First-principles data

crystal  symmetry  system  functional  remark  result
ordered ZnS0.2Se0.4Te0.4  Cm, #8  -  PBEsol  -  electron effective mass 0.10 electron masses
B20 AlPt (001) surface  P213, #198  7.3 Å film  vdW-DF2  doubtful: it includes the strain energy of another functional's geometry  surface energy 1.00 J/m²